1. α-cristobalite SiO2(101) surface with 4.9 single silanol groups per nm², band of the Hf-Cl stretch of Cl bonded to Hf (the higher in wavenumber of 2 such; one mode per cell) at the reacting site after the step O-HfCl3* + N2H4 → O-HfCl2(NHNH2)* + HCl (earlier: HfCl4 binds at O-H and loses Cl as HCl), cell area 1.6 nm²: r2SCAN+rVV10 (remark: the product may have lower forms) mean length of the stretching bonds 2.349 Å, Cartesian force constant between the bond's two atoms (along the bond) 12.6 eV/Å²
2. otherwise H-covered Si(110), band of the Si-H stretch of SiH bonded to three Si (3 modes per cell) at the reacting site before the step SiH2Cl* → SiH* + HCl(g) (at two bonded surface atoms (Si-SiH2Cl and Si-H)), 1.3 nm² cell: PBEsol mean length of the stretching bonds 1.509 Å